First-principles data

crystal	symmetry	method	calculated gap between filled and empty bands at the mesh's k-points, which can be wider than the band gap (0 if under 0.1 eV) [eV]
orthorhombic NaGeVO4	Pnma	PBE+U	2.25
rhombohedral Tl2Cu13Gd2Ca	R-3m	PBE+U	0.00